First-principles data

At the DFT (PBE) level, Ag2Ga3 [P-3m1] (remark: doubtful) shows a DOS within ~0.2 eV of EF of 0.415 states/eV per atom.
According to DFT (PBEsol), ordered W0.5Mo0.5Pt [Pm] (+4.5% axial strain along [001] at fixed cross-section) has a DOS within ~0.2 eV of EF of 0.795 states/eV per atom, a strain energy per atom of 38.56 meV atom⁻¹ and a stress along the uniaxial loading direction (positive for tension) of 16.67 GPa.
According to DFT (r2SCAN), AlB2-type ScB2 [P6/mmm] (-1% uniaxial strain along [1-100]) has a DOS within ~0.2 eV of EF of 0.282 states/eV per atom, a mean Fermi speed of 6.329 10⁵ m/s, a strain energy per atom of 1.683 meV atom⁻¹ and a stress along the uniaxial loading direction (positive for tension) of -5.155 GPa.
According to DFT (r2SCAN), ordered W0.5Mo0.5 [Amm2] (+1.5% axial strain along [010] at fixed cross-section) has a DOS within ~0.2 eV of EF of 0.467 states/eV per atom.
According to rev-vdW-DF2, CdPbAsCl [P3m1] has a DOS within ~0.2 eV of EF of 0.237 states/eV per atom.
At the DFT (PBEsol) level, MnCuCoNi5 [Pmmm] shows a DOS within ~0.2 eV of EF of 1.086 states/eV per atom, a spin polarization ratio near the Fermi energy of -17.18 % and a largest single-site spin moment (m_max) of 2.899 μB.
According to DFT (PBE), Eu3FeO [Pm-3m] (cell parameters taken from Eu3GaO) (remark: doubtful) has a DOS within ~0.2 eV of EF of 2.777 states/eV per atom and a spin polarization ratio near the Fermi energy of 21.50 %.
According to DFT (PBE), ordered NiGe0.5Si0.5 [Pmm2] (+1% uniaxial deformation along [100]) has a DOS within ~0.2 eV of EF of 0.323 states/eV per atom, a mean Fermi speed of 5.827 10⁵ m/s, a strain energy per atom of 0.024 meV atom⁻¹ and a stress along the uniaxial loading direction (positive for tension) of -0.038 GPa.
At the DFT (r2SCAN) level, C15 ZrV2 [Fd-3m] shows a DOS within ~0.2 eV of EF of 2.112 states/eV per atom.
At the PBE+D3(BJ) level, phosphorus (P) [Cmce] shows a DOS within ~0.2 eV of EF of 0.044 states/eV per atom.
According to rSCAN, L12 Au3Ni [Pm-3m] (remark: doubtful) has a DOS within ~0.2 eV of EF of 0.557 states/eV per atom.
At the DFT (LDA) level, NbWGe2 [Pmmm] (at 3 GPa) shows a DOS within ~0.2 eV of EF of 0.557 states/eV per atom and a mean Fermi speed of 6.423 10⁵ m/s.
According to LAK, CoCuAl5 [Cm] (-1.2% uniaxial deformation along [010]) has a DOS within ~0.2 eV of EF of 0.312 states/eV per atom.
According to PW91, tetragonal lanthanum dicarbide [I4/mmm] has a DOS within ~0.2 eV of EF of 0.349 states/eV per atom and a mean Fermi speed of 6.999 10⁵ m/s.
According to revPBE, NbPtP2F2 [P3m1] (under 1.5 GPa) has a DOS within ~0.2 eV of EF of 0.516 states/eV per atom.
According to DFT (LDA), LiInO2 [P4/mmm] (at 20 GPa) has a DOS within ~0.2 eV of EF of 0.051 states/eV per atom.
According to DFT (PBEsol), FeNi7 [Fm-3m] has a DOS within ~0.2 eV of EF of 1.219 states/eV per atom, a spin polarization ratio near the Fermi energy of -74.91 % and a largest single-site spin moment (m_max) of 2.775 μB.
According to PW91, MoW2 [Fmmm] (cell parameters taken from TaW2) has a DOS within ~0.2 eV of EF of 0.507 states/eV per atom and a mean Fermi speed of 7.523 10⁵ m/s.
At the optB88-vdW level, ordered Ge0.125Sn0.875 [P-43m] (+0.8% uniaxial deformation along [110]) shows a DOS within ~0.2 eV of EF of 0.105 states/eV per atom, a strain energy per atom of 0.347 meV atom⁻¹ and a stress along the uniaxial loading direction (positive for tension) of 0.410 GPa.
At the DFT (PBE) level, Os2MgZn4Ga [R-3m] shows a DOS within ~0.2 eV of EF of 0.398 states/eV per atom.
According to DFT (PBE), RuCoB [Fmmm] (cell parameters taken from FeCoB) has a DOS within ~0.2 eV of EF of 1.052 states/eV per atom, a spin polarization ratio near the Fermi energy of -23.06 % and a largest single-site spin moment (m_max) of 0.979 μB.
According to WC, ZrW2N3 [Immm] (cell parameters taken from ZrTi2N3) has a DOS within ~0.2 eV of EF of 0.525 states/eV per atom.
At the DFT (r2SCAN) level, ordered W0.8Mo0.2N [P-6m2] shows a DOS within ~0.2 eV of EF of 0.540 states/eV per atom.
According to revTPSS, CaAl2Ge2 [P-3m1] has a DOS within ~0.2 eV of EF of 0.120 states/eV per atom.